Computed values

With DFT-r2SCAN, we obtain for an O atom (bonded to 1 Ga and 3 Zn; 2.84 Å from the defect) at an O vacancy holding one H (charge +1; as H on metal; the missing O was bonded to 3 In and 1 Ga; nearest metals In at 2.1 Å, In at 2.2 Å, Ga at 2.3 Å, In at 2.3 Å and Ga at 3.3 Å) in amorphous InGaZnO4 (remark: such values missed their lab check; a learned potential made the glass) an oxygen-17 quadrupolar coupling C_Q of -4.18 MHz and an asymmetry parameter of the nuclear quadrupole interaction of 0.74.